crystal & space group & theory & shear modulus [GPa] & Young's modulus [GPa] & Poisson ratio & density [g/cm³] & hydrostatic bulk modulus [GPa] & universal anisotropy index \\
\hline
BaLaAuS₃ & No. 63 & r2SCAN+rVV10 & 24.8 & 64.7 & 0.30 & 6.16 & 54.4 & 1.6 \\